Calculated properties

1. Hf2GaN (P6_3/mmc): r²SCAN+rVV10 κ-weighted median phonon MFP (r2SCAN, BTE, 300 K) 41.2 nm, τ_4ph⁻¹/τ_tot⁻¹ for heat-carrying modes (r2SCAN-BTE, T = 300 K) 6.0 %
2. CdInSbS (R3m): r²SCAN+rVV10 κ-weighted median phonon MFP (r2SCAN, BTE, 300 K) 123.8 nm, τ_4ph⁻¹/τ_tot⁻¹ for heat-carrying modes (r2SCAN-BTE, T = 300 K) 27.2 %
3. GeS2 (R-3m): r²SCAN+rVV10 κ-weighted median phonon MFP (r2SCAN, BTE, 300 K) 34.4 nm, mean κ_lat at 300 K with no phonon–isotope scattering (r2SCAN phonon BTE) 8.44 W/m-K, τ_4ph⁻¹/τ_tot⁻¹ for heat-carrying modes (r2SCAN-BTE, T = 300 K) 4.2 %, increase in lattice thermal conductivity on isotopic purification at 300 K (dispersion-corrected r2SCAN) 1.7 %
4. NdSiBr (P-3m1): r²SCAN+rVV10 κ-weighted median phonon MFP (r2SCAN, BTE, 300 K) 30.8 nm, τ_4ph⁻¹/τ_tot⁻¹ for heat-carrying modes (r2SCAN-BTE, T = 300 K) 4.8 %
5. Sc2IrO6 (P4_2/mnm): DFT (r2SCAN) κ-weighted median phonon MFP (r2SCAN, BTE, 300 K) 66.0 nm, τ_4ph⁻¹/τ_tot⁻¹ for heat-carrying modes (r2SCAN-BTE, T = 300 K) 4.0 %
6. SrRuO4 (I4_1/a): DFT (r2SCAN) κ-weighted median phonon MFP (r2SCAN, BTE, 300 K) 6.8 nm, τ_4ph⁻¹/τ_tot⁻¹ for heat-carrying modes (r2SCAN-BTE, T = 300 K) 10.4 %
7. Na5UO5 (C2/m): DFT (r2SCAN) κ-weighted median phonon MFP (r2SCAN, BTE, 300 K) 30.9 nm, τ_4ph⁻¹/τ_tot⁻¹ for heat-carrying modes (r2SCAN-BTE, T = 300 K) 7.1 %
8. K2MnCr2S6 (C2/m): DFT (r2SCAN) κ-weighted median phonon MFP (r2SCAN, BTE, 300 K) 13.0 nm, τ_4ph⁻¹/τ_tot⁻¹ for heat-carrying modes (r2SCAN-BTE, T = 300 K) 9.8 %